With rVV10, we obtain for an ultrathin sheet of HfTaTi2Se8 (space group Cm) (1L nanosheet) a formation energy per atom of -0.9 eV atom⁻¹.
Calculations on TaMoSe4 (space group Cm) with r2SCAN+D3(BJ) yield a formation energy per atom of -0.8 eV atom⁻¹.
With PBEsol, we obtain for Co3Pd3Ni (space group R3m) a formation energy per atom of 0.1 eV atom⁻¹.
Calculations on Mg3Gd (space group Fm-3m) with r2SCAN (remark: not the ground state) yield a formation energy per atom of -0.1 eV atom⁻¹.
Calculations on BaCaZn (space group I4mm) with PBEsol yield a formation energy per atom of -0.1 eV atom⁻¹.
With rVV10, we obtain for a sheet of WMoTe4 (space group Cmm2) (1 layer) a formation energy per atom of 0.0 eV atom⁻¹.
With SCAN+rVV10, we obtain for Ca2BiF (space group P4/nmm) (remark: doubtful: it includes the strain energy of another functional's geometry) a formation energy per atom of -2.2 eV atom⁻¹.
With SevenNet-0 (machine-learned potential), we obtain for Al2SiTe (space group I-42d) a formation energy per atom of -0.2 eV atom⁻¹.
Calculations on Y2RhSi2 (space group P4/mbm) with PET-MAD-S 1.6 (machine-learned potential) yield a formation energy per atom of -1.0 eV atom⁻¹.
Calculations on Zr3Ir (space group I-42m) with PET-MAD-S 1.6 (machine-learned potential) yield a formation energy per atom of -0.6 eV atom⁻¹.
Calculations on NaTlO2 (space group I41/amd) with GAM (remark: doubtful: it includes the strain energy of another functional's geometry) yield a formation energy per atom of -0.9 eV atom⁻¹.
With r2SCAN, we obtain for Co2AgNi6Cu6 (space group Fmm2) a formation energy per atom of 0.1 eV atom⁻¹.
With MACE-MPA-0 (machine-learned potential), we obtain for Zr2VSe6 (space group R-3) (remark: doubtful: it includes the strain energy of another functional's geometry) a formation energy per atom of -1.1 eV atom⁻¹.
With HSE06, we obtain for Ca4In3 (space group R-3) (remark: doubtful: it includes the strain energy of another functional's geometry) a formation energy per atom of -0.4 eV atom⁻¹.
With PBEsol, we obtain for AgCuIn2TeS3 (space group Cm) a formation energy per atom of -0.4 eV atom⁻¹.
With HSE06, we obtain for Ca8PN4 (space group F-43m) (remark: doubtful: it includes the strain energy of another functional's geometry) a formation energy per atom of -0.7 eV atom⁻¹.
Calculations on TiIn3Al4N8 (space group P3m1) with PBEsol yield a formation energy per atom of -0.8 eV atom⁻¹.
Calculations on vanadium(IV) oxide (space group Cmcm) with r2SCAN yield a formation energy per atom of -2.6 eV atom⁻¹. In the lab, VO2 (α) shows a formation enthalpy of -713.7 kJ/mol (298 K).
With r2SCAN+rVV10, we obtain for YNiSiN (space group P4/nmm) a formation energy per atom of -1.3 eV atom⁻¹.
Calculations on Ti5Pt (space group Cmmm) with PET-OMat-S (machine-learned potential) yield a formation energy per atom of -0.3 eV atom⁻¹.
Calculations on RbKCdSi (space group Amm2) with r2SCAN yield a formation energy per atom of -0.1 eV atom⁻¹.
Calculations on In3GaAl2Te6 (space group Cm) with r2SCAN+D3(BJ) yield a formation energy per atom of -0.4 eV atom⁻¹.
With vdW-DF3-opt1, we obtain for In5Ga2AsSb6 (space group Cm) a formation energy per atom of -0.1 eV atom⁻¹.
With r2SCAN, we obtain for Fe6Ni8AlGa (space group Cmmm) a formation energy per atom of -0.2 eV atom⁻¹.